First-principles data

Formula, Space group, System, Method, Result, observed
Bi4LaCs5Te10, Cmcm, "neutral Te vacancy, Te-rich", r²SCAN+rVV10, formation energy 2.38 eV, -
TcAcGe3, Pm-3n, -, r2SCAN meta-GGA, V/N 20.7 Å³ per atom, -
Mo4In2N3, P-6m2, -, r2SCAN meta-GGA, calculated band-gap energy 0.00 eV, -
Al2BeMgBaN4, I4/m, -, r2SCAN meta-GGA, net magnetic moment μ 0.00 μB per atom, -
Zn4Pt9Mg12, R-3m, -, r2SCAN meta-GGA, net magnetic moment μ 0.00 μB per atom, -
RuHf15O32, P1, no spin, r2SCAN meta-GGA, heat of formation -3.60 eV atom⁻¹, -
WAs2O7, C2, -, r²SCANh, calculated min. direct gap 3.43 eV; D_calc 5.07 g/cm3; E_compound − E_competing phases 88 meV atom⁻¹, -
ordered ZrGe0.5Si0.5Se, P21/m, -, r2SCAN meta-GGA, net magnetic moment μ 0.00 μB per atom, -
Ga7Cs2Te, P63mc, -, r²SCAN+rVV10, D_calc 5.11 g/cm3; E_compound − E_competing phases -1 meV atom⁻¹; cohesive energy of the solid 2.92 eV atom⁻¹; N(E_F) 0.17 per eV per atom, -
PdO2 (palladium dioxide), P-3m1, -, r²SCAN+rVV10, heat of formation -0.47 eV atom⁻¹, -
CeTi2O6, C2/m, -, r²SCAN+U, calculated min. direct gap 2.29 eV, band gap 2.7 eV
IrBi18Y5O36, P-3, -, r2SCAN meta-GGA, V/N 17.0 Å³ per atom, -